{"formula": "Si0.5Ge0.5(100)-(2×1) surface, each dimer atom capped by one H", "case": "etch step (*Ge)2(*SiH)GeH + H2O2(g) → (*Ge)(*SiH)GeH(OH) + *Ge(OH) (H2O2 breaking the Ge-Ge back bond), periodic surface cell, 1.22 nm² in area", "xc": "r2SCAN+rVV10", "remark": "one random arrangement of the alloy", "change in zero-point energy on adsorption, before reaction [eV]": 0.03}
{"formula": "clean (0001) surface of ruthenium", "case": "etch step HCl(g) → Cl (on 3 Ru) + H (on 3 Ru) (HCl breaking its H-Cl bond), periodic surface cell, 1.01 nm² in area", "xc": "r2SCAN+rVV10", "change in zero-point energy on adsorption, before reaction [eV]": 0.03, "ZPE(product) − ZPE(separated reactants) [eV]": 0.02}
{"formula": "bare silicon (001) wafer surface, 2×1 reconstructed", "case": "reaction BH3(g) → BH2* + H* (dissociative adsorption; BH2 goes to the As atom and H to the Si atom) at the two atoms of one dimer (bare Si and bare As), slab model with a 2.36 nm² lateral cell", "xc": "r2SCAN+rVV10", "remark": "the adsorbed state is at another site", "zero-point vibrational contribution to ΔE_ads in the pre-reaction state [eV]": 0.09}
{"formula": "(10-14) NiCl2 surface", "case": "ligand transfer Cl* + Si(CH3)3(NMe2) → NMe2* + SiCl(CH3)3, which hands NMe2 to a top Ni atom (originally bonded to 5 Cl), periodic surface cell, 1.44 nm² in area", "xc": "r2SCAN+rVV10", "change in zero-point energy on adsorption, before reaction [eV]": 0, "zero-point energy correction to the reaction energy, from separated reactants to separated products [eV]": 0.00}
{"formula": "amorphous Al2O3 with 7.2 OH per nm²", "case": "etch step HF(g) → F (on 1 Al) + H (on 1 O) (HF splitting its H-F bond, starting over Al and O), 1.11 nm² cell", "xc": "r2SCAN+rVV10", "remark": "one patch of a glass that a learned potential made; the surface is metastable, as it has a lower form", "change in zero-point energy on adsorption, before reaction [eV]": 0.07, "ZPE(product) − ZPE(separated reactants) [eV]": 0.10}
{"formula": "β-Si3N4(0001) with 6.0 NH2 and 6.0 NH per nm²", "case": "reaction N-SiH2I* + H → N-SiH2* + HI (ligand's removal by a hydrogen atom; following N-H* + SiH2I2 → N-SiH2I* + HI; the grafted Si is bonded to one NH of the surface), 1.50 nm² cell", "xc": "r2SCAN+rVV10", "remark": "no other adsorption site was searched", "ΔZPE_ads (pre-reaction state) [eV]": 0.04}
{"formula": "bare germanium (001) wafer surface, 2×1 reconstructed", "case": "reaction GeCl2(g) → GeCl2* (addition to dangling bonds; the Ge atom bridges the two sites) at the two atoms of one dimer (bare Ge and bare Ge), slab model with a 2.56 nm² lateral cell", "xc": "r2SCAN+rVV10", "remark": "one of the step's bonds has already formed", "zero-point vibrational contribution to ΔE_ads in the pre-reaction state [eV]": 0.02}
{"formula": "clean (100) surface of copper", "case": "etch step SF6(g) → 2 F (each on 2 Cu) + SF4 (on 1 Cu), where the SF4 is held only through its F, with no bond from its S to the surface (SF6 breaking its S-F bond), periodic surface cell, 1.01 nm² in area", "xc": "r2SCAN+rVV10", "change in zero-point energy on adsorption, before reaction [eV]": 0, "ZPE(product) − ZPE(separated reactants) [eV]": -0.16}
{"formula": "α-cristobalite SiO2(101) slab terminated by 4.9 single Si–OH groups per nm² of surface", "case": "etch step (*CH2)2(*O)SiF + HCl(g) → (*CH2)2SiClF + *OH (HCl breaking the Si-O back bond; CH2 in place of two of the site's O neighbours), simulation box with 1.63 nm² in-plane area", "xc": "r2SCAN+rVV10", "vibrational zero-point correction to ΔE_ads of the unreacted molecule [eV]": 0.05, "ZPE(product) − ZPE(separated reactants) [eV]": 0.14}
{"formula": "otherwise hydrogen-covered silicon (110) surface", "case": "reaction AsH3(g) → AsH2* + H* (dissociative adsorption) at two top atoms that surface each other across a trough (bare Si and bare Si), slab model with a 1.25 nm² lateral cell", "xc": "r2SCAN+rVV10", "zero-point vibrational contribution to ΔE_ads in the pre-reaction state [eV]": 0.02, "ZPE contribution to the overall reaction energy, from the separated reactants to the product [eV]": 0.07}
{"formula": "bare monoclinic ZrO2(-111)", "case": "etch step *ZrF + HF(g) → *ZrF-F + H (on 1 O) (HF splitting its H-F bond; once the site has reacted with 1 HF), 1.33 nm² cell", "xc": "r2SCAN+rVV10", "change in zero-point energy on adsorption, before reaction [eV]": 0.06, "ZPE(product) − ZPE(separated reactants) [eV]": 0.11}
{"formula": "hydroxylated HfO2 (monoclinic) (001), 7.6 bridging OH/nm^2", "case": "reaction O-H* + ZrCp(NMe2)3 → O-Zr(C5H5)(NMe2)2* + HNMe2 (first ligand exchange), slab model with a 1.06 nm² lateral cell", "xc": "r2SCAN+rVV10", "zero-point vibrational contribution to ΔE_ads in the pre-reaction state [eV]": 0.08, "zero-point energy correction to the reaction energy from the separated reactants to the separated products [eV]": 0.02}
{"formula": "adsorbate-free Rh(111)", "case": "reaction SiMe3(NMe2) → SiMe3* + NMe2* (dissociative adsorption), slab model with a 0.99 nm² lateral cell", "xc": "r2SCAN+rVV10", "remark": "r2SCAN+rVV10's magnetism here may be an artefact", "zero-point vibrational contribution to ΔE_ads in the pre-reaction state [eV]": -0.02, "ZPE contribution to the overall reaction energy, from the separated reactants to the product [eV]": -0.05}
{"formula": "OH-covered wurtzite ZnO(0001) with 5.6 bridging OH groups per nm²", "case": "reaction O-ZnEt* + OH → O-Zn(OH)* + Et (ligand's substitution by a radical; following O-H* + ZnEt2 → O-ZnEt* + C2H6; the grafted Zn is bonded to one O and one OH of the surface), slab model with a 1.08 nm² lateral cell", "xc": "r2SCAN+rVV10", "remark": "the polar slab has an unscreened field; the surface has already gained unpaired spins", "zero-point vibrational contribution to ΔE_ads in the pre-reaction state [eV]": 0.12}
{"formula": "(110) ZnF2 surface", "case": "ligand transfer F* + Hhfac → hfac* + HF, which hands hfac to a top Zn atom (originally bonded to 5 F), periodic surface cell, 1.65 nm² in area", "xc": "r2SCAN+rVV10", "change in zero-point energy on adsorption, before reaction [eV]": 0.01}
{"formula": "adsorbate-free Mo(110)", "case": "reaction EtSH → SEt* + H* (dissociative adsorption), slab model with a 1.12 nm² lateral cell", "xc": "r2SCAN+rVV10", "zero-point vibrational contribution to ΔE_ads in the pre-reaction state [eV]": 0.04, "ZPE contribution to the overall reaction energy, from the separated reactants to the product [eV]": -0.02}